{"formula": "MnTi4Te8", "sg": "C2/m", "xc": "r²SCAN+rVV10", "shortest Ti–Te bond length [Å]": 2.73, "shortest Mn–Te bond length [Å]": 2.80}
{"formula": "AlRhNpO6", "sg": "P42nm, tetragonal", "xc": "r2SCAN", "shortest Al–O bond length [Å]": 1.89, "shortest Rh–O bond length [Å]": 2.02, "shortest Np–O bond length [Å]": 2.06}
{"formula": "CuAu2F8", "sg": "P21/c, monoclinic", "xc": "r²SCAN+U", "shortest Au–F bond length [Å]": 1.90, "shortest Cu–F bond length [Å]": 1.92}
{"formula": "Pb4Sn3WO13", "sg": "R3m, rhombohedral", "xc": "r2SCAN", "shortest W–O bond length [Å]": 1.89, "shortest Sn–O bond length [Å]": 2.04, "shortest Pb–O bond length [Å]": 2.28}